First-principles data

harmonic transition-state theory on r2SCAN+rVV10//rev-vdW-DF2 run on the reaction cyclo[C(CH2CH3)CH2CH2CH2CH2]* → cyclo[C(CH2CH3)CH2CH2CH2CH]* + H* on Ir(111) (remark: the same calculation in rev-vdW-DF2 missed its lab check on barriers) finished: 200 °C forward rate constant, log10(k/s⁻¹) = 10.9, 300 °C forward rate constant, log10(k/s⁻¹) = 11.2, 400 °C forward rate constant, log10(k/s⁻¹) = 11.5, log₁₀(k_−1/s⁻¹), reverse step, per site with θ = 1 for each reacting adsorbate, T = 300 °C = 5.4
r2SCAN run on B-doped 4H-SiC (P6₃mc, 1.0×10²¹ cm⁻³, 2.08% of C sites substituted), periodic array of neutral dopants, site beside 4 Si (quasi-cubic), at the undoped r2SCAN lattice, site symmetry 3m, no spin-orbit coupling (remark: not checked against measurements; another form is close in energy, and other methods may prefer it; the mass is rough, as the band is strongly mixed) finished: band velocity renormalization v/v_undoped at the Fermi surface (corrected for Brillouin-zone folding) = 0.76